Cl6K2MnNa (I4/m) by r2SCAN => a-axis lattice constant 6.886 Å, cell length c 10.71 Å
Ag2CaS4Sn (I-42m), (100)-oriented surface, 15.3 Å slab by r2SCAN+D3(BJ)-ATM (remark: doubtful: it includes the strain energy of another functional's geometry) => surface energy 0.8 J/m2
ilmenite-type GeO3Zn (R-3), Nb incorporated on the Zn sublattice (NbZn), substituted fraction x = 1/8 by r2SCAN => a-axis lattice constant 4.981 Å, cell length c 14.14 Å, average distance from the impurity site to the 3 nearest atoms 2.161 Å, ΔV/V (per-atom volumes) 2.664 %
Cu2FePt (I-4m2), neutral Fe-on-Cu antisite defect (FeCu) (site 1 of 2), supercell size: 32 atoms by r2SCAN+rVV10 => density of electronic states g(E) within roughly 0.4 eV on either side of the Fermi level 0.564 states/eV per atom, spin polarisation of the electronic states near the Fermi level -55.85 %, total spin moment ms of the cell 32.05 μB, largest on-site spin moment 3.348 μB
ordered Hf0.6Ti0.4Se2 (P-3m1), I incorporated on the Se sublattice (ISe) (site 3 of 5), substituted fraction x = 1/30 by PET-OMat-S+D3(BJ) (machine-learned potential) => substitution energy 0.2 eV
ZrAuGa (P-6m2), (11-20) surface, 6.5 Å film by PET-MAD-S 1.6 (machine-learned potential) => surface energy 1.8 J/m2
Al7CaNi5 (Imm2), neutral Ca-on-Al antisite defect (CaAl) (next to 6 Al and 4 Ni), 26-atom cell, chemical potentials of the pure elements by PBEsol => formation enthalpy 3.2 eV
AlIrMnNb (F-43m), (110)-oriented surface, 6.4 Å slab by HSE06 => magnetic moment 0.7 μB/atom
NbPd8 (I4/mmm), (100)-oriented surface, 4.1 Å slab by r2SCAN+D3(BJ)-ATM => density of electronic states g(E) within roughly 0.2 eV on either side of the Fermi level 1.208 states/eV per atom
Au2MgSc3 (P4/mmm), neutral Au-on-Sc antisite defect (AuSc) (14-fold site), 54-atom cell, chemical potentials of the pure elements by PBEsol => formation enthalpy 0.2 eV
YRh2As2 (P4/nmm), (100) surface, 4.2 Å film by HSE06 => density of electronic states g(E) within roughly 0.2 eV on either side of the Fermi level 0.455 states/eV per atom
As5Ga2In4Sb (P1), neutral vacancy on the In sublattice (VIn) (site 1 of 4), 24-atom cell, chemical potentials of the pure elements by PBEsol (remark: doubtful) => formation enthalpy 3.0 eV